Computed values

Q: What does r²SCAN give for a slab cut parallel to the (001) plane of lithium bromide (≈14-Å-thick layer)?
A: The ionization potential (IP) is 6.90 eV.

Q: What does rev-vdW-DF2 give for the neutral point defect V_Pb (next to 4 C) in tetragonal Pb4C3Ge (P-4m2) (periodic cell with 32 atoms) (remark: doubtful)?
A: The DOS near EF (about ±0.4 eV) is 0.268 states/eV per atom.